HfZrTa2S8 (space group P422) was studied in GGA-PBE (remark: doubtful: the average over energy may be far from the value at the Fermi level itself, and can even change the other way), where its density of states within about 0.4 eV of the Fermi energy equals 0.559 states/eV per atom.
orthorhombic Pd3P (space group Pnma, no. 62) (-0.8% uniaxial strain along [010]) was studied in r²SCAN, where its density of states within about 0.4 eV of the Fermi energy equals 0.359 states/eV per atom, its strain energy equals 0.440 meV/atom and its σ (uniaxial, tension positive) equals -0.978 GPa.
monoclinic Mo2Re2S5Se3 (space group Pm, no. 6) was studied in WC, where its density of states within about 0.4 eV of the Fermi energy equals 0.420 states/eV per atom.
rhombohedral Al7CCl12 (space group R-3, no. 148) (at 8 GPa) was studied in LDA, where its density of states within about 0.4 eV of the Fermi energy equals 0.222 states/eV per atom.
orthorhombic W2SO9 (space group Cmmm, no. 65) was studied in GGA-PBEsol (remark: doubtful), where its density of states within about 0.4 eV of the Fermi energy equals 0.145 states/eV per atom.
TaMn2 Laves phase (-1% biaxial strain in the (10-10) plane) was studied in GGA-PBEsol, where its density of states within about 0.4 eV of the Fermi energy equals 1.411 states/eV per atom, its strain energy equals 2.926 meV/atom and its average in-plane stress (tensile positive) equals -3.931 GPa.
triclinic HfTi5N6 (space group P-1, no. 2) (+2.4% biaxial strain in the (100) plane, other dimensions held) was studied in GGA-PBE (remark: doubtful: it relaxed to a cell whose proportions differ from the given one's by over 8%), where its density of states within about 0.4 eV of the Fermi energy equals 0.430 states/eV per atom, its strain energy equals 22.01 meV/atom and its average in-plane stress (tensile positive) equals 13.63 GPa.
Within LDA, rhombohedral Nb3Mo3Co7 (space group R3m, no. 160) is found to have a density of states within about 0.4 eV of the Fermi energy of 1.175 states/eV per atom.
monoclinic Ni2Pt2GeSi3 (space group Pm, no. 6) (at 5 GPa) was studied in GGA-PBEsol, where its density of states within about 0.4 eV of the Fermi energy equals 0.273 states/eV per atom.
LaAl2B (space group P6222) (+2% uniaxial strain along [11-20]) was studied in GGA-PBE, where its density of states within about 0.4 eV of the Fermi energy equals 0.486 states/eV per atom, its strain energy equals 2.368 meV/atom and its σ (uniaxial, tension positive) equals 2.092 GPa.
Within GGA-PBE, TaW2Mo3C6 (space group P3m1) (-0.75% biaxial strain in the (0001) plane) is found to have a density of states within about 0.4 eV of the Fermi energy of 0.283 states/eV per atom, a strain energy of 2.984 meV/atom and an average in-plane stress (tensile positive) of -5.991 GPa.
trigonal Ta3W3C4 (space group P3m1, no. 156) was studied in GGA-PBEsol, where its density of states within about 0.4 eV of the Fermi energy equals 0.412 states/eV per atom.
Within LAK, VPt2Si3 (space group Pmc21) is found to have a density of states within about 0.4 eV of the Fermi energy of 0.317 states/eV per atom.
Within optB88-vdW, trigonal TiMo2PtS8 (space group P3m1, no. 156) is found to have a density of states within about 0.4 eV of the Fermi energy of 0.313 states/eV per atom.
orthorhombic CaMgCrO4 (space group Fmm2, no. 42) was studied in GGA-PBEsol (remark: not the ground state; doubtful), where its density of states within about 0.4 eV of the Fermi energy equals 0.463 states/eV per atom.
Within rev-vdW-DF2, orthorhombic TaNb5As2P4 (space group Imm2, no. 44) (+1% uniaxial strain along [001]) is found to have a density of states within about 0.4 eV of the Fermi energy of 0.281 states/eV per atom.